DFT results

1. Ge5Si4C (Imm2), under biaxial strain of -3% in the (001) plane: GFN1-xTB (tight binding) computed band-gap energy 0.00 eV
2. Fe8Hg (I4/mmm): r2SCAN average volume per atom 12.8 Å3/atom
3. GeI4 (I-42m): N12-SX computed minimum direct energy gap 2.791 eV
4. Pd3Sb4 (C2/m), at 7.5 GPa: SCAN+rVV10 DOS within ~0.2 eV of EF 0.388 states/eV per atom
5. C6H14S5 (C2), P = 3 GPa: HSE06+BSE lowest direct exciton binding energy 1.452 eV, energy of the first bright exciton 4.324 eV, n(589 nm) with excitonic effects 1.982
6. Zn5MgSe2Te4 (P3m1), under biaxial strain of +1.2% in the (0001) plane: HSE06 unit-cell parameter a 4.316 Å, cell parameter along the c axis 20.96 Å, density ρ 5.007 g/cm^3, mean nearest-neighbour distance 2.594 Å, smallest first-neighbour distance of selenium 2.474 Å, maximum distance from Se to its first-shell neighbors 2.588 Å
7. Se2S (P21), under biaxial strain of -1.2% in the (001) plane: HSE06+D3 (remark: doubtful) electron band mass 0.60 m_e
8. SnTiVN4 (tin titanium vanadium nitride) (Cmc21): HSE06 computed band-gap energy 0.00 eV
9. InBi4Se7 (indium bismuth selenide) (P-3m1), under biaxial strain of +2% in the (0001) plane: r²SCAN+D3(BJ) unit-cell parameter a 4.232 Å, cell parameter along the c axis 22.25 Å, density ρ 7.236 g/cm^3, mean nearest-neighbour distance 2.889 Å, smallest first-neighbour distance of bismuth 2.849 Å, maximum distance from Bi to its first-shell neighbors 3.137 Å
10. Mn2LaSi2C (P4/mmm), antiferromagnetic order between adjacent (100) planes: r2SCAN magnetization M 0.00 μ_B/atom
11. CoMn2S2O4 (Cm), [010] axis strained uniaxially by +0.8%: HISS largest on-site spin moment 2.985 μ_B
12. Co-Ag-Cu-Al compound CoAg2Cu2Al5 (Cm): r2SCAN unit-cell parameter a 12.35 Å, lattice parameter b 4.122 Å, cell parameter along the c axis 6.935 Å, density ρ 6.004 g/cm^3, mean nearest-neighbour distance 2.475 Å, β angle of the conventional unit cell 122.8 °
13. AlBSb2 (R3m), +1.5% biaxial strain in the (10-10) plane: MACE-MPA-0 (machine-learned potential) average volume per atom 24.2 Å3/atom
14. Hg3BeSeTe3 (Amm2), P = 3 GPa: PBEsol computed band-gap energy 0.00 eV
15. C15 Cr2Nb, P = 3 GPa: r2SCAN DOS within ~0.2 eV of EF 1.009 states/eV per atom
16. CsCoBr3 (P63/mmc): MACE-MPA-0 (machine-learned potential) average volume per atom 34.2 Å3/atom
17. InAl5N5Sb (P3m1): HSE06 computed band-gap energy 0.00 eV
18. CuCrTe2 (Cm): LAK (remark: not the ground state; doubtful: it includes the strain energy of another functional's geometry) enthalpy of formation -0.25 eV atom⁻¹
19. C22H24S2 (P-1), P = 2 GPa: HSEsol computed minimum direct energy gap 3.322 eV
20. Zr-Ti-Bi compound Zr3TiBi4 (P3m1): r2SCAN density ρ 9.249 g/cm^3, mean nearest-neighbour distance 2.927 Å, unit-cell parameter a 4.200 Å, cell parameter along the c axis 13.60 Å, average Bi-site bond length (6 nearest neighbors) 2.963 Å
21. Cu-Pd-Ni-Al compound CuPdNi2Al2 (Amm2): PBEsol DOS within ~0.2 eV of EF 0.461 states/eV per atom
22. Cd4OS3 (Pmn21), [100] axis strained uniaxially by -1.5%: SevenNet-l3i5 (machine-learned potential) E_strain 0.763 meV/atom, axial stress under uniaxial loading (tensile positive) -0.691 GPa
23. Ca2LaTaO6 (calcium lanthanum tantalum oxide) (R-3): DD-r²SCANH computed band-gap energy 6.20 eV
24. Pt-Pd-Ga compound PtPd2Ga (P4/mmm): rMS-RPBEl enthalpy of formation -0.48 eV atom⁻¹